Calculated properties

Q: What does r²SCAN give for Lu3SnC (#221)?
A: The modulus of rigidity is 77.5 GPa, the modulus of elasticity is 184 GPa, the negative ratio of transverse to axial strain is 0.18, the ρ is 10.3 g/cc, the bulk modulus −V(∂P/∂V) is 96.9 GPa and the universal elastic anisotropy index is 0.05.

Q: What does r²SCAN give for Pt5TlP (#123)?
A: The modulus of rigidity is 53.7 GPa, the modulus of elasticity is 149 GPa, the negative ratio of transverse to axial strain is 0.38, the ρ is 17.8 g/cc, the bulk modulus −V(∂P/∂V) is 211 GPa and the universal elastic anisotropy index is 1.9.

Q: What does r²SCAN give for TaNb6In (#200)?
A: The modulus of rigidity is 70.0 GPa, the modulus of elasticity is 185 GPa, the negative ratio of transverse to axial strain is 0.32, the ρ is 9.57 g/cc, the bulk modulus −V(∂P/∂V) is 174 GPa and the universal elastic anisotropy index is 0.04.

Task: estimate the r²SCAN result for La2TiPd9 (#123).
Answer: modulus of rigidity 54.6 GPa, modulus of elasticity 145 GPa, negative ratio of transverse to axial strain 0.32, ρ 10.3 g/cc, bulk modulus −V(∂P/∂V) 136 GPa and universal elastic anisotropy index 0.05

Q: What does r2SCAN+rVV10 give for BaSr2CaTe4 (#10)?
A: The modulus of rigidity is 22.4 GPa, the modulus of elasticity is 55.7 GPa, the negative ratio of transverse to axial strain is 0.25, the ρ is 4.79 g/cc, the bulk modulus −V(∂P/∂V) is 36.5 GPa and the universal elastic anisotropy index is 1.1.

Q: What does r²SCAN give for Sc4PdAu3 (Pmmm)?
A: The modulus of rigidity is 39.4 GPa, the modulus of elasticity is 106 GPa, the negative ratio of transverse to axial strain is 0.35, the ρ is 9.58 g/cc, the bulk modulus −V(∂P/∂V) is 118 GPa and the universal elastic anisotropy index is 0.39.

Task: estimate the r²SCAN result for Ti6RhBi2 (#189).
Answer: modulus of rigidity 46.1 GPa, modulus of elasticity 121 GPa, negative ratio of transverse to axial strain 0.31, ρ 7.90 g/cc, bulk modulus −V(∂P/∂V) 105 GPa and universal elastic anisotropy index 0.46

Task: estimate the r²SCAN result for WSi (#129).
Answer: modulus of rigidity 182 GPa, modulus of elasticity 442 GPa, negative ratio of transverse to axial strain 0.21, ρ 12.6 g/cc, bulk modulus −V(∂P/∂V) 256 GPa and universal elastic anisotropy index 0.43

Q: What does r²SCAN give for CaMg2In5 (#139)?
A: The modulus of rigidity is 21.4 GPa, the modulus of elasticity is 55.4 GPa, the negative ratio of transverse to axial strain is 0.29, the ρ is 5.65 g/cc, the bulk modulus −V(∂P/∂V) is 44.2 GPa and the universal elastic anisotropy index is 0.14.

Task: estimate the r2SCAN+rVV10 result for SbPS (#1).
Answer: modulus of rigidity 12.7 GPa, modulus of elasticity 31.4 GPa, negative ratio of transverse to axial strain 0.23, ρ 3.88 g/cc, bulk modulus −V(∂P/∂V) 15.1 GPa and universal elastic anisotropy index 4.7

Task: estimate the r2SCAN+rVV10 result for Rb2PdSe2 (#71).
Answer: modulus of rigidity 15.3 GPa, modulus of elasticity 39.8 GPa, negative ratio of transverse to axial strain 0.30, ρ 5.02 g/cc, bulk modulus −V(∂P/∂V) 31.9 GPa and universal elastic anisotropy index 2.4

Task: estimate the r²SCAN result for K3MnH5 (I4/mcm).
Answer: modulus of rigidity 11.8 GPa, modulus of elasticity 28.6 GPa, negative ratio of transverse to axial strain 0.21, ρ 1.79 g/cc, bulk modulus −V(∂P/∂V) 16.3 GPa and universal elastic anisotropy index 0.20

Task: estimate the r²SCAN result for Na2ZrSe3 (#12).
Answer: modulus of rigidity 25.9 GPa, modulus of elasticity 63.7 GPa, negative ratio of transverse to axial strain 0.23, ρ 4.32 g/cc, bulk modulus −V(∂P/∂V) 38.7 GPa and universal elastic anisotropy index 0.27

Q: What does r²SCAN give for Ti(PO4)F (C2/c)?
A: The modulus of rigidity is 55.4 GPa, the modulus of elasticity is 133 GPa, the negative ratio of transverse to axial strain is 0.20, the ρ is 3.21 g/cc, the bulk modulus −V(∂P/∂V) is 52.2 GPa and the universal elastic anisotropy index is 3.3.

Q: What does r²SCAN give for SrCa8 (#139)?
A: The modulus of rigidity is 8.7 GPa, the modulus of elasticity is 22.3 GPa, the negative ratio of transverse to axial strain is 0.28, the ρ is 1.69 g/cc, the bulk modulus −V(∂P/∂V) is 17.1 GPa and the universal elastic anisotropy index is 3.1.

Task: estimate the r²SCAN result for double perovskite barium indium niobate.
Answer: modulus of rigidity 87.3 GPa, modulus of elasticity 221 GPa, negative ratio of transverse to axial strain 0.26, ρ 6.70 g/cc, bulk modulus −V(∂P/∂V) 157 GPa and universal elastic anisotropy index 0.00